Computed values

monoclinic magnesium vanadium oxide (Mg2V8O15) (C2/c) / r2SCAN meta-GGA (remark: the magnetic order is undecided) / magnetic moment per atom 0.56 μ_B/atom
Fe2Ni5Al (I4/mmm) / r2SCAN meta-GGA / magnetic moment per atom 0.99 μ_B/atom
SrAl4O7 (C2/c) / r2SCAN meta-GGA / magnetic moment per atom 0.00 μ_B/atom
SrRhCd (P21/c) / r2SCAN meta-GGA / magnetic moment per atom 0.00 μ_B/atom
Th3PS2 (Immm) / r2SCAN meta-GGA / magnetic moment per atom 0.00 μ_B/atom
As4S4 (C2/c) / r²SCAN+rVV10 / magnetic moment per atom 0.00 μ_B/atom
β-K2SO4 / r2SCAN meta-GGA / magnetic moment per atom 0.00 μ_B/atom
tetragonal copper cadmium gallium telluride (CuCd2GaTe4) (I-42m) / r²SCAN+rVV10 / magnetic moment per atom 0.00 μ_B/atom
hexagonal scandium rhodium aluminum silicide (Sc3RhAl3Si2) (P-62m) / r2SCAN meta-GGA / magnetic moment per atom 0.00 μ_B/atom
FeCoAl (P3m1) / r2SCAN meta-GGA / magnetic moment per atom 1.10 μ_B/atom
Ti2FeRu3Rh2B2 (P2/m) / r2SCAN meta-GGA / magnetic moment per atom 0.03 μ_B/atom; vs measured: Ti2FeRu3Rh2B2 (P4/mbm): saturation moment per atom 0.17 μB (5 K, at 7 T)
RuTaO4 (Cmmm) / r2SCAN meta-GGA (remark: the magnetic order is undecided) / magnetic moment per atom 0.17 μ_B/atom
orthorhombic yttrium telluride (YTe2) (Immm) / r²SCAN+rVV10 / magnetic moment per atom 0.00 μ_B/atom
monoclinic BiAl(BO3)2 (C2) / r2SCAN meta-GGA / magnetic moment per atom 0.00 μ_B/atom
monoclinic intermetallic TbCoSn2 (P21/m) / r2SCAN meta-GGA (remark: 4f moments left out) / magnetic moment per atom 0.00 μ_B/atom
tetragonal magnesium vanadium oxide (MgV2O4) (I41/a) / r²SCAN+U / magnetic moment per atom 0.00 μ_B/atom